PBEsol+DMFT gives Fe4Ir4Mn4Al3Ga (P-43m, cubic) a long-time d-shell moment in the paramagnet (maximum over sites) of 2.687 μB and a largest instantaneous d-electron local moment of 3.103 μB. vdW-DF-C09 predicts that ZnCu3O4 (Pm-3m) has an electronic density of states near the Fermi level (within about 0.4 eV) of 0.537 states/eV per atom, a G_Hill of 60.30 GPa, a Young's modulus (Voigt–Reuss–Hill average) of 164.5 GPa, a highest Gamma-point phonon wavenumber of the calculated cell of 490.5 1/cm, an isotropic Poisson ratio (VRH) of 0.364 and an isotropic aggregate VP of 6.285 km s⁻¹. MS0 predicts that PtPdIn (010) (C2/m, monoclinic) (8.2 Å thin film) has a work function of 4.68 eV. mBEEF gives HfTiTa2Ge2 (I4mm, tetragonal) an electronic density of states near the Fermi level (within about 0.2 eV) of 0.475 states/eV per atom. PBEsol predicts that the (10-10) surface of Ti2Ru3Ga (P-3m1) (7.4 Å film) has a work function of 4.18 eV. r2SCAN predicts that the (100) surface of MoCo2Pt (I-4m2) (5.5 Å film) has a magnetic moment of 0.94 μ_B/atom. PBEsol gives Cs2SrSn2Se4 (010) (C2/m, monoclinic) (4.2 Å thin film) (remark: doubtful: the cells may differ in a second way, such as a distortion that only some of them made, so their differences needn't come from the stated change) a conduction band minimum below the vacuum level of 3.05 eV. MACE-MPA-0 (machine-learned potential) predicts that substitutional Al on the Zn site (site 3 of 3) in CaZn11 (I41/amd, tetragonal) (1-in-22 replacement) has a ΔE_sub of 0.10 eV. PBEsol gives NaMg2AlSe3S (Cm, monoclinic) a G_Hill of 11.86 GPa, a Young's modulus (Voigt–Reuss–Hill average) of 32.36 GPa, a highest Gamma-point phonon wavenumber of the calculated cell of 419.5 1/cm, a ΔE_mix vs. I-42m NaMg2AlS4 and I-42m NaMg2AlSe4 of 1.931 meV atom⁻¹, an isotropic Poisson ratio (VRH) of 0.365 and an isotropic aggregate VP of 4.280 km s⁻¹. PBEsol predicts that Ca2Pt3InGa4 (P-4m2, tetragonal) has an electronic density of states near the Fermi level (within about 0.4 eV) of 0.446 states/eV per atom. MACE-MPA-0 (machine-learned potential) predicts that K2CuIrH6 (P-3m1, trigonal) has an elastic stiffness constant C44 of 3.55 GPa and an isotropic Poisson ratio (VRH) of 0.300. HISS gives ordered MnAl1.5Ga1.5 (C222, orthorhombic) (remark: doubtful) a ΔE_mix vs. I4/mmm MnAl3 and I4/mmm MnGa3 of -2.982 meV atom⁻¹.